Relaxed structures from a DFT study of Mg on Si's site at the 90° Shockley partial in Si (Fd-3m)

They can include metastable forms and reference structures, such as a clean host or a free molecule. Learned potentials proposed many of the starting structures, and made any amorphous part.

The defect in the dipole's cell (MgSi575, charge +2, net moment 0.1 μB), relaxed in r2SCAN:
576
Lattice="18.8433 -18.9121 -0.0004 21.0148 18.9121 -0.0003 0 0 15.3992" pbc="T T T"
Si 16.45 -12.983 0.043
Si 23.078 -12.993 0.046
Si 18.668 -12.2 0.039
Si 25.254 -12.162 0.039
Si 11.938 -9.825 0.028
Si 18.636 -9.837 -0.002
Si 7.476 -6.648 0.049
Si 9.707 -5.782 0.045
Si 31.725 -2.842 0.05
Si 30.779 3.449 0.036
Si 30.741 5.847 0.032
Si 32.967 6.695 0.04
Si 26.261 9.061 0
Si 28.497 9.866 0.029
Si 15.158 12.169 0.023
Si 21.753 12.212 0.033
Si 17.334 12.998 0.031
Si 23.968 12.999 0.045
Si 21.001 -16.151 0.098
Si 16.548 -15.345 0.082
Si 9.697 -3.368 0.067
Si 5.065 -2.748 0.105
Si 31.257 -0.521 0.15
Si 35.345 2.768 0.09
Si 8.646 2.893 0.13
Si 4.339 3.565 0.101
Si 17.229 15.352 0.076
Si 23.866 15.36 0.086
Si 19.408 16.161 0.088
Si 37.923 -0.393 0.174
Si 2.472 0.402 0.186
Si 35.658 0.408 0.217
Si 4.731 -0.392 0.258
Si 9.089 0.616 0.533
Si 11.363 0.625 1.423
Si 15.756 -0.395 1.69
Si 22.465 -0.392 1.749
Si 24.755 0.385 1.695
Si 13.153 -3.469 1.824
Si 19.911 -3.54 1.831
Si 15.454 -2.74 1.821
Si 22.151 -2.738 1.825
Si 18.021 0.393 1.754
Si 18.298 2.743 1.816
Si 25.009 2.738 1.822
Si 11.78 2.907 1.784
Si 20.535 3.546 1.829
Si 27.308 3.473 1.828
Si 13.996 3.59 1.803
Si 14.058 5.929 1.843
Si 21.935 -9.853 1.922
Si 15.29 -9.833 1.927
Si 28.515 -9.802 1.868
Si 17.523 -9.054 1.918
Si 24.132 -9.057 1.916
Si 30.721 -6.794 1.86
Si 17.56 -6.689 1.877
Si 24.145 -6.716 1.882
Si 26.347 -5.96 1.869
Si 32.889 -5.959 1.935
Si 19.794 -5.902 1.871
Si 13.087 -5.849 1.879
Si 26.416 -3.628 1.853
Si 28.616 -3.012 1.88
Si 20.64 5.908 1.867
Si 27.352 5.862 1.876
Si 16.263 6.7 1.863
Si 22.872 6.698 1.877
Si 9.685 6.792 1.863
Si 16.281 9.046 1.9
Si 22.903 9.064 1.915
Si 11.901 9.798 1.864
Si 25.133 9.849 1.927
Si 18.477 9.852 1.912
Si 17.683 -16.141 2.014
Si 19.886 -15.353 2.014
Si 13.081 -13.008 1.974
Si 19.776 -12.996 1.97
Si 15.312 -12.208 1.963
Si 21.977 -12.208 1.965
Si 10.816 -9.015 1.955
Si 10.829 -6.612 1.958
Si 6.319 -5.883 1.979
Si 32.807 -3.614 1.984
Si 6.244 -3.51 2.017
Si 34.955 -2.77 2.001
Si 8.467 -2.647 2.027
Mg 29.348 -0.566 2
Si 31.926 2.688 2.008
Si 5.435 2.766 2.037
Si 34.166 3.528 2.007
Si 7.568 3.655 2.042
Si 7.504 5.987 1.971
Si 29.602 6.644 1.951
Si 29.612 9.047 1.955
Si 18.436 12.209 1.951
Si 25.108 12.222 1.963
Si 20.636 13.001 1.962
Si 20.524 15.359 2.004
Si 22.725 16.151 2.017
Si 1.395 -0.4 2.102
Si 34.506 -0.438 2.11
Si 38.998 0.409 2.091
Si 32.155 0.312 2.22
Si 5.802 0.419 2.206
Si 8.084 -0.312 2.393
Si 12.381 -0.305 3.417
Si 14.676 0.402 3.591
Si 12.027 -2.645 3.741
Si 19.104 -0.4 3.682
Si 25.611 -0.393 3.706
Si 21.367 0.404 3.685
Si 27.776 0.451 3.66
Si 15.006 2.746 3.719
Si 21.626 2.757 3.748
Si 17.229 3.535 3.743
Si 23.889 3.543 3.75
Si 10.777 3.752 3.736
Si 18.629 -9.845 3.849
Si 25.216 -9.838 3.845
Si 20.844 -9.057 3.842
Si 27.417 -9.073 3.803
Si 14.166 -9.044 3.848
Si 27.415 -6.754 3.791
Si 14.198 -6.662 3.808
Si 20.872 -6.697 3.805
Si 29.649 -6.135 3.813
Si 16.452 -5.9 3.797
Si 23.083 -5.899 3.8
Si 29.64 -3.842 3.775
Si 16.558 -3.536 3.751
Si 23.183 -3.541 3.768
Si 18.821 -2.751 3.751
Si 25.395 -2.753 3.758
Si 28.349 2.727 3.814
Si 17.33 5.893 3.783
Si 23.981 5.908 3.796
Si 10.78 6.058 3.776
Si 13.002 6.73 3.772
Si 19.545 6.696 3.795
Si 26.233 6.678 3.809
Si 13 9.052 3.792
Si 19.574 9.057 3.831
Si 26.259 9.061 3.847
Si 15.193 9.841 3.823
Si 21.788 9.849 3.843
Si 20.999 -16.154 3.947
Si 16.542 -15.352 3.929
Si 16.444 -12.99 3.892
Si 23.075 -12.998 3.897
Si 18.662 -12.207 3.888
Si 25.252 -12.171 3.892
Si 11.927 -9.84 3.879
Si 7.476 -6.648 3.898
Si 9.706 -5.782 3.895
Si 9.697 -3.368 3.916
Si 35.338 2.76 3.936
Si 30.702 3.395 3.916
Si 30.709 5.812 3.892
Si 32.942 6.673 3.895
Si 28.495 9.866 3.879
Si 15.151 12.182 3.858
Si 21.753 12.212 3.881
Si 17.33 13.001 3.877
Si 23.969 12.999 3.892
Si 17.22 15.356 3.924
Si 23.867 15.36 3.933
Si 19.401 16.16 3.929
Si 31.746 -2.909 3.954
Si 5.066 -2.748 3.953
Si 37.883 -0.398 3.993
Si 2.472 0.4 4.032
Si 35.594 0.392 4.03
Si 8.649 2.892 3.98
Si 4.337 3.561 3.951
Si 4.731 -0.393 4.106
Si 31.251 -0.633 4.312
Si 9.094 0.615 4.384
Si 28.988 -0.621 5.289
Si 11.367 0.624 5.274
Si 15.756 -0.395 5.54
Si 28.63 -2.918 5.642
Si 18.021 0.393 5.604
Si 24.584 0.421 5.634
Si 11.782 2.906 5.635
Si 28.518 -9.814 5.724
Si 30.746 -6.835 5.738
Si 17.552 -6.692 5.729
Si 24.153 -6.704 5.726
Si 19.782 -5.905 5.725
Si 26.359 -5.942 5.707
Si 13.086 -5.85 5.728
Si 26.418 -3.603 5.673
Si 13.153 -3.469 5.674
Si 19.89 -3.545 5.688
Si 15.454 -2.74 5.671
Si 22.119 -2.741 5.689
Si 22.358 -0.387 5.651
Si 18.297 2.743 5.665
Si 24.958 2.765 5.693
Si 20.534 3.547 5.678
Si 27.243 3.544 5.73
Si 13.998 3.589 5.653
Si 14.059 5.928 5.694
Si 20.638 5.908 5.716
Si 16.264 6.701 5.71
Si 22.87 6.698 5.726
Si 9.686 6.783 5.716
Si 16.281 9.048 5.743
Si 11.91 9.767 5.731
Si 13.084 -13.01 5.822
Si 19.776 -12.996 5.819
Si 15.312 -12.207 5.812
Si 21.977 -12.206 5.815
Si 21.938 -9.85 5.771
Si 15.288 -9.835 5.777
Si 17.519 -9.056 5.768
Si 10.814 -9.015 5.806
Si 24.135 -9.049 5.765
Si 10.828 -6.612 5.808
Si 32.912 -5.992 5.803
Si 6.318 -5.882 5.828
Si 27.327 5.91 5.757
Si 7.505 5.982 5.822
Si 29.592 6.647 5.809
Si 29.61 9.05 5.807
Si 22.902 9.064 5.764
Si 18.479 9.85 5.76
Si 25.131 9.85 5.777
Si 18.436 12.207 5.796
Si 25.106 12.222 5.812
Si 20.635 13.001 5.809
Si 20.524 15.36 5.849
Si 17.681 -16.143 5.859
Si 19.884 -15.354 5.862
Si 32.849 -3.659 5.861
Si 6.244 -3.51 5.866
Si 34.975 -2.763 5.863
Si 8.467 -2.648 5.877
Si 1.382 -0.403 5.938
Si 38.977 0.404 5.916
Si 31.945 2.674 5.856
Si 5.435 2.764 5.886
Si 34.171 3.529 5.852
Si 7.568 3.651 5.893
Si 22.724 16.15 5.862
Si 34.578 -0.418 6.006
Si 5.803 0.418 6.054
Si 8.084 -0.312 6.242
Si 32.293 0.326 6.158
Si 12.386 -0.305 7.27
Si 28.039 0.309 7.298
Si 14.685 0.402 7.447
Si 25.745 -0.4 7.472
Si 27.419 -9.062 7.648
Si 27.421 -6.742 7.631
Si 29.639 -6.065 7.629
Si 16.448 -5.901 7.649
Si 23.093 -5.893 7.646
Si 29.643 -3.758 7.589
Si 16.549 -3.538 7.606
Si 23.198 -3.534 7.608
Si 18.807 -2.752 7.61
Si 25.418 -2.746 7.589
Si 12.03 -2.645 7.592
Si 19.067 -0.399 7.555
Si 21.307 0.414 7.577
Si 15.008 2.747 7.572
Si 28.395 2.659 7.6
Si 21.605 2.764 7.611
Si 17.232 3.535 7.596
Si 23.862 3.56 7.622
Si 10.776 3.748 7.586
Si 17.331 5.894 7.633
Si 10.782 6.052 7.628
Si 13.005 6.718 7.63
Si 19.547 6.693 7.648
Si 16.45 -12.985 7.741
Si 23.077 -12.997 7.745
Si 18.666 -12.202 7.738
Si 25.253 -12.167 7.74
Si 11.928 -9.84 7.728
Si 18.633 -9.84 7.698
Si 25.221 -9.833 7.692
Si 20.848 -9.052 7.691
Si 14.166 -9.044 7.698
Si 14.195 -6.663 7.659
Si 20.879 -6.692 7.652
Si 7.475 -6.644 7.749
Si 9.707 -5.781 7.745
Si 30.717 5.809 7.739
Si 23.969 5.923 7.657
Si 26.215 6.707 7.68
Si 32.947 6.674 7.742
Si 13.009 9.035 7.654
Si 19.574 9.055 7.682
Si 26.252 9.081 7.708
Si 15.203 9.823 7.678
Si 21.789 9.846 7.695
Si 28.493 9.871 7.73
Si 15.173 12.157 7.717
Si 21.752 12.21 7.73
Si 17.343 12.996 7.73
Si 23.967 12.997 7.743
Si 20.999 -16.154 7.794
Si 16.551 -15.346 7.778
Si 9.698 -3.366 7.767
Si 31.772 -2.896 7.795
Si 5.063 -2.749 7.802
Si 35.353 2.763 7.784
Si 8.648 2.89 7.83
Si 30.722 3.394 7.751
Si 4.337 3.562 7.799
Si 17.242 15.351 7.774
Si 23.864 15.359 7.783
Si 19.417 16.16 7.783
Si 4.727 -0.394 7.949
Si 37.93 -0.394 7.858
Si 2.466 0.399 7.87
Si 35.673 0.404 7.898
Si 31.319 -0.616 8.161
Si 9.091 0.613 8.234
Si 29.071 -0.626 9.122
Si 11.364 0.622 9.124
Si 15.756 -0.396 9.406
Si 24.685 0.406 9.427
Si 26.435 -3.592 9.513
Si 13.152 -3.47 9.527
Si 19.902 -3.54 9.535
Si 28.65 -2.906 9.493
Si 15.453 -2.74 9.527
Si 22.137 -2.736 9.53
Si 22.424 -0.386 9.473
Si 18.02 0.394 9.484
Si 18.294 2.744 9.525
Si 24.982 2.753 9.529
Si 11.78 2.904 9.486
Si 20.53 3.546 9.546
Si 27.278 3.495 9.533
Si 13.998 3.585 9.507
Si 15.293 -9.831 9.626
Si 21.943 -9.845 9.62
Si 28.519 -9.808 9.569
Si 17.524 -9.051 9.618
Si 24.14 -9.043 9.612
Si 30.738 -6.797 9.562
Si 17.558 -6.688 9.578
Si 24.162 -6.697 9.573
Si 32.92 -5.998 9.643
Si 19.79 -5.9 9.573
Si 26.368 -5.931 9.55
Si 13.085 -5.849 9.579
Si 14.06 5.923 9.55
Si 20.637 5.908 9.575
Si 27.341 5.876 9.583
Si 16.265 6.697 9.565
Si 22.869 6.698 9.591
Si 9.686 6.788 9.563
Si 16.285 9.042 9.601
Si 22.9 9.065 9.622
Si 11.904 9.798 9.568
Si 18.481 9.848 9.612
Si 25.129 9.854 9.639
Si 17.692 -16.138 9.708
Si 19.891 -15.349 9.711
Si 13.093 -13.005 9.67
Si 19.782 -12.992 9.668
Si 15.319 -12.202 9.66
Si 21.981 -12.201 9.664
Si 10.815 -9.015 9.654
Si 10.827 -6.612 9.658
Si 6.316 -5.88 9.679
Si 32.87 -3.669 9.692
Si 6.241 -3.509 9.716
Si 34.992 -2.762 9.706
Si 8.465 -2.647 9.727
Si 31.964 2.673 9.698
Si 5.433 2.765 9.736
Si 34.184 3.536 9.697
Si 7.565 3.653 9.741
Si 7.505 5.985 9.671
Si 29.596 6.646 9.65
Si 29.61 9.048 9.654
Si 18.442 12.205 9.65
Si 25.104 12.226 9.668
Si 20.64 13 9.662
Si 20.53 15.357 9.703
Si 22.729 16.151 9.716
Si 1.406 -0.4 9.793
Si 34.63 -0.411 9.85
Si 39.017 0.412 9.773
Si 5.795 0.417 9.902
Si 32.36 0.33 9.99
Si 8.079 -0.313 10.091
Si 12.376 -0.306 11.121
Si 28.065 0.334 11.083
Si 25.787 -0.397 11.315
Si 14.67 0.401 11.3
Si 29.662 -3.756 11.437
Si 25.432 -2.74 11.429
Si 12.025 -2.646 11.443
Si 19.127 -0.4 11.411
Si 21.404 0.399 11.435
Si 15.004 2.744 11.425
Si 28.413 2.669 11.44
Si 10.774 3.752 11.435
Si 18.638 -9.836 11.547
Si 25.223 -9.829 11.54
Si 27.421 -9.057 11.494
Si 14.171 -9.039 11.546
Si 20.853 -9.047 11.54
Si 14.201 -6.658 11.508
Si 20.886 -6.687 11.501
Si 27.425 -6.737 11.476
Si 29.644 -6.062 11.476
Si 16.456 -5.897 11.499
Si 23.1 -5.887 11.493
Si 16.562 -3.534 11.457
Si 23.21 -3.528 11.454
Si 18.827 -2.749 11.462
Si 21.633 2.755 11.464
Si 17.225 3.537 11.451
Si 23.896 3.532 11.476
Si 17.329 5.894 11.488
Si 23.985 5.901 11.509
Si 10.779 6.058 11.477
Si 12.999 6.733 11.476
Si 19.543 6.697 11.501
Si 26.236 6.67 11.522
Si 13.001 9.056 11.496
Si 19.574 9.057 11.535
Si 15.199 9.829 11.529
Si 21.787 9.851 11.549
Si 21 -16.152 11.647
Si 16.562 -15.339 11.626
Si 16.458 -12.979 11.59
Si 23.078 -12.994 11.595
Si 18.673 -12.197 11.587
Si 25.253 -12.164 11.589
Si 11.932 -9.835 11.576
Si 7.474 -6.647 11.598
Si 9.705 -5.782 11.595
Si 9.695 -3.368 11.617
Si 31.801 -2.911 11.622
Si 35.367 2.771 11.629
Si 30.736 3.408 11.584
Si 30.723 5.82 11.581
Si 32.954 6.681 11.589
Si 26.26 9.056 11.556
Si 28.495 9.868 11.578
Si 15.167 12.164 11.57
Si 21.753 12.213 11.585
Si 17.341 12.995 11.579
Si 23.967 13.002 11.597
Si 17.239 15.349 11.625
Si 23.865 15.363 11.637
Si 19.416 16.159 11.635
Si 5.064 -2.747 11.655
Si 37.96 -0.391 11.705
Si 2.469 0.402 11.733
Si 35.718 0.415 11.737
Si 8.646 2.893 11.679
Si 4.337 3.564 11.65
Si 4.729 -0.393 11.806
Si 31.387 -0.624 11.953
Si 9.086 0.615 12.083
Si 29.152 -0.629 12.86
Si 11.358 0.624 12.975
Si 15.757 -0.397 13.244
Si 28.653 -2.889 13.332
Si 18.023 0.393 13.312
Si 24.846 0.376 13.343
Si 11.777 2.906 13.335
Si 28.516 -9.801 13.419
Si 30.729 -6.79 13.417
Si 17.566 -6.682 13.428
Si 24.166 -6.694 13.421
Si 19.8 -5.896 13.423
Si 26.373 -5.928 13.395
Si 13.087 -5.849 13.428
Si 26.443 -3.589 13.354
Si 13.153 -3.469 13.375
Si 19.921 -3.535 13.388
Si 15.455 -2.741 13.373
Si 22.165 -2.736 13.387
Si 22.522 -0.394 13.358
Si 18.299 2.743 13.369
Si 25.019 2.735 13.398
Si 20.536 3.546 13.386
Si 27.312 3.463 13.4
Si 13.993 3.591 13.354
Si 14.056 5.93 13.394
Si 20.64 5.908 13.42
Si 27.359 5.856 13.444
Si 16.261 6.701 13.415
Si 22.873 6.696 13.432
Si 9.685 6.794 13.413
Si 11.9 9.802 13.42
Si 13.103 -12.988 13.518
Si 19.781 -12.991 13.519
Si 15.328 -12.192 13.509
Si 21.981 -12.2 13.514
Si 15.299 -9.823 13.475
Si 21.945 -9.844 13.47
Si 10.817 -9.013 13.503
Si 17.53 -9.046 13.467
Si 24.142 -9.039 13.46
Si 10.829 -6.611 13.507
Si 32.911 -5.989 13.499
Si 6.318 -5.882 13.529
Si 31.985 2.718 13.527
Si 34.204 3.556 13.541
Si 7.505 5.988 13.52
Si 29.605 6.649 13.498
Si 16.281 9.047 13.452
Si 22.903 9.063 13.467
Si 29.613 9.05 13.502
Si 25.133 9.849 13.48
Si 18.478 9.851 13.463
Si 18.438 12.207 13.502
Si 25.107 12.222 13.515
Si 20.636 13.003 13.514
Si 17.686 -16.139 13.564
Si 19.888 -15.349 13.564
Si 32.845 -3.657 13.554
Si 6.243 -3.51 13.567
Si 34.979 -2.768 13.555
Si 8.465 -2.648 13.577
Si 39.002 0.411 13.642
Si 5.435 2.767 13.586
Si 7.566 3.656 13.591
Si 20.526 15.361 13.556
Si 22.726 16.153 13.569
Si 1.398 -0.398 13.653
Si 34.678 -0.412 13.675
Si 32.441 0.389 13.747
Si 5.799 0.419 13.756
Si 8.081 -0.313 13.943
Si 28.531 0.291 14.945
Si 12.379 -0.305 14.967
Si 14.675 0.403 15.142
Si 19.108 -0.4 15.238
Si 26.035 -0.448 15.244
Si 21.371 0.403 15.245
Si 27.42 -9.049 15.347
Si 27.414 -6.723 15.333
Si 29.631 -6.041 15.328
Si 16.457 -5.897 15.347
Si 23.109 -5.889 15.346
Si 29.603 -3.723 15.314
Si 16.561 -3.534 15.303
Si 23.235 -3.528 15.312
Si 25.477 -2.757 15.301
Si 18.824 -2.75 15.304
Si 12.027 -2.645 15.291
Si 15.005 2.747 15.269
Si 28.508 2.664 15.308
Si 21.631 2.757 15.304
Si 17.228 3.536 15.295
Si 23.894 3.541 15.313
Si 10.773 3.753 15.285
Si 17.33 5.894 15.334
Si 10.778 6.058 15.326
Si 12.999 6.73 15.323
Si 19.544 6.696 15.347
Si 13 9.052 15.342
Si 25.221 -9.826 15.391
Si 14.175 -9.034 15.397
Si 20.853 -9.049 15.39
Si 14.203 -6.655 15.358
Si 20.891 -6.687 15.352
Si 23.983 5.908 15.35
Si 26.234 6.678 15.362
Si 19.574 9.057 15.383
Si 15.196 9.833 15.381
Si 21.789 9.849 15.395
